When the reaction NH3* + O* → NH2* + OH* on RuAl(100) is calculated with non-spin-polarized r2SCAN+rVV10//rev-vdW-DF2 (remark: the same calculation in rev-vdW-DF2 missed its lab check; these minima needn't be the lowest), the forward activation energy from the local minimum immediately preceding the transition state is 0.187 eV and the reverse barrier height measured from the first local minimum past the saddle point is 0.103 eV.
When the reaction AlCl4* → AlCl3* + Cl* on RhAl(110) is calculated with non-spin-polarized r2SCAN+rVV10//rev-vdW-DF2 in VASP (remark: the same calculation in rev-vdW-DF2 missed its lab check; these minima needn't be the lowest), the forward activation energy from the local minimum immediately preceding the transition state is 0.553 eV and the reverse barrier height measured from the first local minimum past the saddle point is 0.746 eV.
We ran non-spin-polarized r2SCAN+rVV10//rev-vdW-DF2 on the CH$_{2}$OH* → CHOH* + H* step on a CoAl(110) slab (remark: the same calculation in rev-vdW-DF2 missed its lab check; these minima needn't be the lowest) and found that its forward activation energy from the local minimum immediately preceding the transition state is 0.197 eV and its reverse barrier height measured from the first local minimum past the saddle point is 0.476 eV.
We ran non-spin-polarized r2SCAN+rVV10//rev-vdW-DF2 on splitting of an adsorbed SiC species into atomic C and atomic Si, both adsorbed on Rh(111) (remark: the same calculation in rev-vdW-DF2 missed its lab check; these minima needn't be the lowest) and found that its forward activation energy from the local minimum immediately preceding the transition state is 0.217 eV and its reverse barrier height measured from the first local minimum past the saddle point is 0.535 eV.
We ran non-spin-polarized r2SCAN+rVV10//rev-vdW-DF2 on SiClCH3* decomposition to SiCH3* + Cl* on NiSi(111) (remark: the same calculation in rev-vdW-DF2 missed its lab check; these minima needn't be the lowest) and found that its forward activation energy from the local minimum immediately preceding the transition state is -0.002 eV and its reverse barrier height measured from the first local minimum past the saddle point is 0.983 eV.
We ran non-spin-polarized r2SCAN+rVV10//rev-vdW-DF2 in VASP on the N(CH$_{3}$)$_{3}$* → CH$_{3}$N(CH$_{2}$)CH$_{3}$* + H* step on an IrAl(110) slab (remark: the same calculation in rev-vdW-DF2 missed its lab check; these minima needn't be the lowest) and found that its forward activation energy from the local minimum immediately preceding the transition state is 0.330 eV and its reverse barrier height measured from the first local minimum past the saddle point is 0.374 eV.
When Ru(CH$_{2}$CHCHCH$_{2}$)* + O* → Ru(CH$_{2}$CHCCH$_{2}$)* + OH* on Ru(10-15) is calculated with non-spin-polarized r2SCAN+rVV10//rev-vdW-DF2 in VASP (remark: the same calculation in rev-vdW-DF2 missed its lab check; these minima needn't be the lowest), the forward activation energy from the local minimum immediately preceding the transition state is 1.191 eV and the reverse barrier height measured from the first local minimum past the saddle point is 0.754 eV.
When the reaction cyclo[C(CH2CH3)(SiH2)CHCHCHCH]* → (EtCp)* + SiH2* on IrSi(011) is calculated with non-spin-polarized r2SCAN+rVV10//rev-vdW-DF2 (remark: the same calculation in rev-vdW-DF2 missed its lab check; these minima needn't be the lowest), the forward activation energy from the local minimum immediately preceding the transition state is 1.046 eV and the reverse barrier height measured from the first local minimum past the saddle point is 0.804 eV.
When the decomposition of surface-bound MoBr$_{2}$ to surface-bound MoBr and bromine adatom on Mo(110) is calculated with non-spin-polarized r2SCAN+rVV10//rev-vdW-DF2 (remark: the same calculation in rev-vdW-DF2 missed its lab check; these minima needn't be the lowest), the forward activation energy from the local minimum immediately preceding the transition state is 0.241 eV and the reverse barrier height measured from the first local minimum past the saddle point is 0.399 eV.
When the CH$_{3}$CH* → CH$_{3}$C* + H* step on a HfSi(210) slab is calculated with non-spin-polarized r2SCAN+rVV10//rev-vdW-DF2 in VASP (remark: the same calculation in rev-vdW-DF2 missed its lab check; these minima needn't be the lowest), the forward activation energy from the local minimum immediately preceding the transition state is 1.157 eV and the reverse barrier height measured from the first local minimum past the saddle point is 0.787 eV.
We ran non-spin-polarized r2SCAN+rVV10//rev-vdW-DF2 in VASP on the MoCl$_{5}$* → MoCl$_{4}$* + Cl* step on a Mo$_{5}$Si$_{3}$(110) slab (remark: the same calculation in rev-vdW-DF2 missed its lab check; these minima needn't be the lowest) and found that its forward activation energy from the local minimum immediately preceding the transition state is 0.131 eV and its reverse barrier height measured from the first local minimum past the saddle point is 0.310 eV.
When the reaction HCl* → Cl* + H* on MnP-type RhSi(011) is calculated with non-spin-polarized r2SCAN+rVV10//rev-vdW-DF2 (remark: the same calculation in rev-vdW-DF2 missed its lab check; these minima needn't be the lowest), the forward activation energy from the local minimum immediately preceding the transition state is 0.110 eV and the reverse barrier height measured from the first local minimum past the saddle point is 1.552 eV.